First-principles data

| formula | system | method | remark | result |
|---|---|---|---|---|
| α-quartz SiO2(0001) with 9.7 geminal silanols per nm² | etch step (*O)2Si(OH)2 + HF(g) → (*O)2SiF(OH) + H2O(g) (HF replacing OH), 1.44 nm² cell | transition-state theory on HSE06-D3(BJ)//r2SCAN+rVV10 | r2SCAN+rVV10 missed its lab check on barriers | log10 of the rate per empty site in s⁻¹ for gas-phase reactant at 1 Torr crossing the barrier at 25 °C -7.8; log10 of the rate per empty site in s⁻¹ for gas-phase reactant at 1 Torr crossing the barrier at 250 °C -3.5; log10 of the rate per empty site in s⁻¹ for gas-phase reactant at 1 Torr crossing the barrier at 600 °C -1.3; log10 of the kinetic constant in s⁻¹ for the adsorbed molecule passing over the barrier at 25 °C -6.3; log10 of the kinetic constant in s⁻¹ for the adsorbed molecule passing over the barrier at 250 °C 1.7; log10 of the kinetic constant in s⁻¹ for the adsorbed molecule passing over the barrier at 600 °C 5.9 |
| (100) silicon with a 2×1 dimer reconstruction and every dimer atom singly F-terminated | etch step (*Si)2(*SiF)Si• + NF3(g) → (*Si)2(*SiF)SiF + NF2(g) (the dangling bond taking F from NF3), 1.18 nm² cell | transition-state theory on r2SCAN+rVV10 | this method missed its lab check on barriers; semilocal DFT tends to lower or remove radicals' barriers | log10 reaction rate (s⁻¹ per free site, from gas, 1 Torr, 25 °C) 3.2; log10 reaction rate (s⁻¹ per free site, from gas, 1 Torr, 250 °C) 3.1; log10 reaction rate (s⁻¹ per free site, from gas, 1 Torr, 600 °C) 3.3; log base 10 of the per-second reaction rate constant of the adsorbed species at 25 °C 9.9; log base 10 of the per-second reaction rate constant of the adsorbed species at 250 °C 11.2; log base 10 of the per-second reaction rate constant of the adsorbed species at 600 °C 12.0 |